Compound; Space group; Case; Method; Result
Ba3CeTh2N6; C2/m; -; HSE06; calculated band gap 1.0 eV
LiSrN; P4_2/mmc; -; r2SCAN; "shear modulus 29.5 GPa; Young's modulus 75.7 GPa; Poisson ratio 0.28; density 3.34 g/cm³; hydrostatic bulk modulus 58.2 GPa; universal anisotropy index 0.57"
ZrVAl6; P4/mmm; -; r2SCAN; bulk modulus 119 GPa
TiW5; Cmmm; -; r2SCAN; states at the Fermi level 0.44 per eV per atom
Sr3YFeO6; R-3c; -; r²SCAN+U; "electrons per atom (filled shells, Fe 3d) 5.7; band centre from the valence band top (filled shells, Fe 3d) -5.46 eV; electrons per atom (filled shells, Y 4d) 1.3; band centre from the valence band top (filled shells, Y 4d) -2.52 eV; electrons per atom (filled shells, O 2p) 5.2; band centre from the valence band top (filled shells, O 2p) -1.90 eV"
C17H18N2O3; P-1; -; r²SCAN+rVV10 shifted to the HSE06 gap; "refractive index at 589 nm (at 36° from b) 1.61; refractive index at 589 nm (at 10° from a) 1.88; refractive index at 589 nm (at 34° from c) 2.24"
MoPd6Cu; P4/mmm; -; r2SCAN; "plasma frequency 3.14 eV; rms Fermi velocity 2.97 ×10⁵ m/s; resistivity times mean free path 17.5 ×10⁻¹⁶ Ω m²; lowest plasma frequency 2.10 eV; highest plasma frequency 3.55 eV; resistivity times mean free path along best axis 14.5 ×10⁻¹⁶ Ω m²"
BaLaAgS3; Pnma; -; r²SCAN with spin–orbit coupling; "valence spin splitting 0.00 meV; valence spin splitting coefficient α 0.00 eV Å; conduction spin splitting 0.00 meV; conduction spin splitting coefficient α 0.00 eV Å"
Sr3SbAs; Pmmn; -; HSE06; calculated band gap 1.4 eV
Y3Rh9Sn3Si2; P-62m; -; r2SCAN; "nearest neighbours (Rh–Si) 2.40 Å; nearest neighbours (Rh–Sn) 2.71 Å; nearest neighbours (Y–Rh) 2.88 Å"
Sc6PtTe2; P-62m; -; r2SCAN; "nearest neighbours (Sc–Pt) 2.70 Å; nearest neighbours (Sc–Te) 3.00 Å"
T-type Yb2S3; -; -; r²SCAN+rVV10; nearest neighbours (Yb–S) 2.67 Å
Cu3ZnGe; P-1; -; r2SCAN; "width of hyperbolic range 0.00 eV; mean interband ε2 from 800 to 2500 nm 61"
MgRuSb; Pnma; -; r2SCAN; "colour CIELAB (L*) 74; colour CIELAB (a*) -3; colour CIELAB (b*) -3; colour CIELAB (C*) 4"
BaPtIrO6; P312; -; r2SCAN; distance to the next valence band of its spin 0.07 eV
β-Na2CuP2O7; -; -; r2SCAN; "hole mass (at 10° from a) 16 m_e; hole mass (along b) 33 m_e; hole mass (at 10° from the normal to the ab plane) 43 m_e"
MgInF6; Fm-3m; -; r2SCAN; "magnetisation 0.089 T; spin polarisation at Fermi level -100 %"
Ag2Zn3Al3; C2/m; -; r2SCAN; "interband ε2 (3 eV) 13; interband ε2 (5 eV) 2.3"
Pt5AlP; P4/mmm; -; HSE06; calculated band gap with spin-orbit coupling 0.00 eV
In5SnSb3Te; P1; -; r²SCAN+rVV10; formation energy -0.2 eV/atom
Li4SrCaSi2O8; Pbcm; -; r2SCAN; volume 11 Å³/atom
LaMg6In6; Immm; -; r2SCAN; "mean Bader basin volume (La) 26.6 Å³; mean Bader basin volume (Mg) 7.9 Å³; mean Bader basin volume (In) 39.9 Å³"
NaLuS2; R-3m; -; r2SCAN; "elastic constant (C11) 123 GPa; elastic constant (C12) 29.0 GPa; elastic constant (C13) 25.0 GPa; elastic constant (C33) 78.9 GPa; elastic constant (C44) 30.1 GPa; elastic constant (C14) 5.6 GPa"
Sr8Bi4OF2; I4/mmm; -; r²SCAN+rVV10 shifted to the HSE06 gap; "refractive index at long wavelengths 2.78; electronic permittivity 7.74; refractive index at 589 nm 3.34; birefringence at long wavelengths 0.106; birefringence at 589 nm 0.155; onset of direct absorption at 1 per μm 1.58 eV"
Ca4MgAl2; R-3m; -; r2SCAN; "plasma frequency 1.83 eV; rms Fermi velocity 2.14 ×10⁵ m/s; resistivity times mean free path 38.0 ×10⁻¹⁶ Ω m²; lowest plasma frequency 1.80 eV; highest plasma frequency 1.85 eV; resistivity times mean free path along best axis 37.1 ×10⁻¹⁶ Ω m²"
Cs2CeAsS3Cl2; Pnma; -; r²SCAN+rVV10; density 3.96 g/cm³
Ni2IrSe4; Imma; -; r2SCAN; site moments (Ir) 0.06 μB
Cm4SiS3; I4/mmm; -; r2SCAN; net moment 0.00 μB per formula unit
NaMnZr2F11; C2/m; -; r²SCAN+U; largest spin moment within a sphere 4.28 μB
Y2Sc2Ge2O; I4/mmm; -; r2SCAN; "shear modulus 64.5 GPa; Young's modulus 158 GPa; Poisson ratio 0.23; density 5.13 g/cm³; hydrostatic bulk modulus 96.6 GPa; universal anisotropy index 0.20"
SrCu2OSe; Cmcm; -; r2SCAN; "states at the Fermi level per eV per atom of its element (Sr 4d) 0.00; states at the Fermi level per eV per atom of its element (Cu 3d) 0.005; states at the Fermi level per eV per atom of its element (O 2p) 0.001; states at the Fermi level per eV per atom of its element (Se 4p) 0.010"
YRuRhGa2; I-4m2; 99Ru Mössbauer spectrum; r2SCAN; "isomer shift against Ru metal (Ru) -0.41 mm/s; quadrupole coupling (Ru) 0.54 mm/s; field gradient Vzz (Ru) 6.99 ×10²¹ V/m²; field gradient's asymmetry (Ru) 0.00"